[r²SCAN] FKO₄SZn (No. 15): magnetization M = 0.00 Bohr magnetons per atom
[r2SCAN+rVV10] In₄SSe₃ (No. 186): magnetization M = 0.00 Bohr magnetons per atom
[r²SCAN] Mg₁₄SnBi intermetallic (No. 187): magnetization M = 0.00 Bohr magnetons per atom
[r²SCAN] Sr3AlN3 (P63/m): magnetization M = 0.00 Bohr magnetons per atom
[HSE06] strontium silver oxide Sr₃Ag₂O₅ (No. 71): magnetization M = 0.00 Bohr magnetons per atom
[r²SCAN] LaRhCd₃ intermetallic (No. 62): magnetization M = 0.00 Bohr magnetons per atom
[r²SCAN] bismuth iridium oxide BiIrO₄ (No. 14) (remark: the magnetic order is undecided): magnetization M = 0.00 Bohr magnetons per atom
[r2SCAN+U] copper zinc vanadium oxide CuZn₂V₂O₈ (No. 2): magnetization M = 0.00 Bohr magnetons per atom
[r²SCAN] lithium palladium telluride LiPd₆Te (No. 139): magnetization M = 0.00 Bohr magnetons per atom
[r²SCAN] thallium silver oxide TlAgO₂ (No. 166): magnetization M = 0.00 Bohr magnetons per atom
[r²SCAN] AcPtAl₃ intermetallic (No. 107): magnetization M = 0.00 Bohr magnetons per atom
[r2SCAN0] barium platinum oxide Ba₄PtO₆ (No. 167): magnetization M = 0.00 Bohr magnetons per atom
[HSE06] MoO₇SeZn₂ (No. 4): magnetization M = 0.00 Bohr magnetons per atom
[r2SCAN+rVV10] cesium lutetium iodide Cs₃LuI₆ (No. 5): magnetization M = 0.00 Bohr magnetons per atom
[r2SCAN+rVV10] niobium platinum telluride Nb₂PtTe₆ (No. 12): magnetization M = 0.00 Bohr magnetons per atom
[r2SCAN+rVV10] silver beryllium tin sulfide Ag₂BeSnS₄ (No. 121): magnetization M = 0.00 Bohr magnetons per atom
[HSE06] N₆OP₄ (No. 58): magnetization M = 0.00 Bohr magnetons per atom
[r2SCAN+rVV10] hexagonal antiperovskite Ba₃NSb: magnetization M = 0.00 Bohr magnetons per atom
[r2SCAN+rVV10] Cs2NaTbCl6 (Fm-3m) (remark: 4f moments left out): magnetization M = 0.00 Bohr magnetons per atom
[r²SCAN] sodium copper sulfide NaCu₄S₄ (No. 164): magnetization M = 0.00 Bohr magnetons per atom
[r²SCAN] MoZn₂Ga intermetallic (No. 123) (remark: the magnetic order is undecided): magnetization M = 0.14 Bohr magnetons per atom
[PBEsol] hafnium zirconium carbide Hf₃ZrC₄ (No. 221): magnetization M = 0.00 Bohr magnetons per atom
[PBEsol] ScCu₄Hg intermetallic (No. 216): magnetization M = 0.00 Bohr magnetons per atom
[r²SCAN] Ag₂S₂Se₂SiZn (No. 5): magnetization M = 0.00 Bohr magnetons per atom